According to MACE-MPA-0 (machine-learned potential), Sn4Ge3Si3 [Imm2] has a bulk modulus B of 59 GPa.
According to r²SCAN+SOC, tetragonal ordered CaCuSb₀.₂₅As₀.₇₅ [#107] has a cell volume per atom of 20.3 Å³/atom.
According to HSE06 hybrid DFT, orthorhombic Mo4 Ta1 W3 [#47] ((100)-plane biaxial strain: -0.75%) has a lowest optical phonon frequency at Γ (imaginary shown as negative) of 104.4 cm-1.
At the DFT (PBEsol) level, tetragonal Al1 B1 N2 [#115] (at 2.5 GPa) (remark: without LO-TO splitting) shows a highest optical phonon frequency at Γ of 1072 cm-1.
At the MACE-MPA-0 (machine-learned potential) level, cubic Ga1 Mn1 Rh2 [#225] (remark: without LO-TO splitting) shows a highest optical phonon frequency at Γ of 208 cm-1.
According to DFT (PBEsol), InSb-IV [#63] (+2.4% strain along the [001] axis, no transverse cell relaxation) (remark: doubtful) has an elastic strain energy of 3.603 meV/atom.
According to DFT (PBEsol), hexagonal Cu3 Sn1 [#194] (remark: doubtful) has a DOS near EF (about ±0.2 eV) of 0.289 states/eV per atom.
According to PET-OMat-S (machine-learned potential), In3AlAs2Bi2 [P3m1] has a single-crystal elastic constant C44 of 15.46 GPa, a Poisson's ratio from the Hill-averaged bulk and shear moduli of 0.330, a speed of sound (longitudinal, polycrystalline) of 3.128 km s⁻¹, a polycrystalline transverse sound velocity of 1.574 km s⁻¹ and a Debye temperature ΘD from the average sound velocity of 163.8 K.
At the SevenNet-0 (machine-learned potential) level, tetragonal As2 Ba2 Mg2 O1 [#139] (remark: doubtful: it relaxed to a cell whose proportions differ from the given one's by over 8%) shows a VRH shear modulus G of 27.61 GPa, a Hill Young's modulus EH of 72.49 GPa, a single-crystal elastic constant C11 of 87.30 GPa, a single-crystal elastic constant C12 of 57.10 GPa, a single-crystal elastic constant C13 of 44.62 GPa and a single-crystal elastic constant C33 of 114.6 GPa.
At the r2SCAN meta-GGA level, rhombohedral Cd1 In4 P4 Se1 [#160] shows a lowest optical phonon frequency at Γ (imaginary shown as negative) of 32.73 cm-1.
At the DFT-LDA level, trigonal ordered Sn₀.₀₆₂₅Ge₀.₇₅Si₀.₁₈₇₅ [#156] (+3% biaxial (0001) strain at constant perpendicular cell length) shows an elastic strain energy of 21.79 meV/atom and a ⟨σ∥⟩ (tension positive) of 4.828 GPa.
According to PBE0, GaBP2 [P-4m2] (+2.4% biaxial strain in the (110) plane, other dimensions held) has a calculated direct band gap of 2.186 eV.